[PBE+U] Pd(100)|MgO|NiO|MgO at −0.9% strain: work function W = 3.49 eV, ordering energy E_ord = 109 meV, stress in the film = -27.7 N/m, work of separation per unit area = 0.684 J/m²
[VASP (PBE+U)] NiO/MgO/Ag(100) under 2% tensile strain: work function W = 3.82 eV, ordering energy E_ord = 40.3 meV, work of separation per unit area = 0.371 J/m²
[VASP (PBE+U)] Ag(100)|MnO|MgO at −0.3% strain: work function W = 3.66 eV, ordering energy E_ord = 8.8 meV, stress in the film = -4.95 N/m, work of separation per unit area = 0.470 J/m²
[spin-polarised PBEsol] strained Ru/Co3/Ir1/Cu3 heterostructure (ε = −1.5%): work function W = 4.66 eV, ideal work of separation of the cap layer = 5.16 J/m²
[VASP (PBE+U)] Ag(100)|MnO|MnO|MnO at −0.5% strain: work function W = 4.51 eV, ordering energy E_ord = -11.3 meV, work of separation per unit area = 1.39 J/m²
[VASP (PBE+U)] Pt(100)|MgO|NiO|MgO at −0.2% strain: work function W = 3.67 eV, ordering energy E_ord = 73.8 meV, work of separation per unit area = 0.704 J/m²
[our DFT code (r2SCAN)] molybdenum (100) surface with successive CaO, MnO and MgO overlayers at −0.3% strain: work function W = 2.52 eV, ordering energy E_ord = 59.0 meV, stress in the film = -2.91 N/m, work of separation per unit area = 1.92 J/m²
[spin-polarised PBEsol] strained Ru/Co3/Cu1/Ag1 heterostructure (ε = +0.5%): work function W = 4.61 eV, ideal work of separation of the cap layer = 3.80 J/m²
[our DFT code (r2SCAN)] Ag(100)|NiO|NiO|NiO at −1.5% strain: work function W = 3.80 eV, ordering energy E_ord = 139 meV, stress in the film = -0.428 N/m, work of separation per unit area = 0.982 J/m²
[VASP (PBE+U)] Au(100)|NiO|NiO|MnO at +0.6% strain: work function W = 3.34 eV, ordering energy E_ord = 49.8 meV, work of separation per unit area = 0.402 J/m²
[VASP (PBE+U)] molybdenum (100) covered by ZnO and then MnO at a strain of −0.5%: work function W = 2.80 eV, ordering energy E_ord = 14.6 meV, stress in the film = -1.31 N/m, work of separation per unit area = 2.96 J/m²
[Quantum ESPRESSO (ultrasoft)] Rh/Co2/Re1/Zn1 stack: work function W = 4.85 eV, ideal work of separation of the cap layer = 5.95 J/m²
[Quantum ESPRESSO (ultrasoft)] Os/Co3/Ag1 stack under +0.5% strain: work function W = 4.60 eV
[spin-polarised PBEsol] Os/Co4/Ag1 at −2.5% strain: work function W = 4.70 eV
[spin-polarised PBEsol] Pt/Co2/Pd1 at −2.5% strain: work function W = 5.00 eV, ideal work of separation of the cap layer = 4.68 J/m²
[spin-polarised PBEsol] strained Ir/Co3/Cu1/Ag1 heterostructure (ε = −1.5%): work function W = 4.63 eV, ideal work of separation of the cap layer = 3.81 J/m²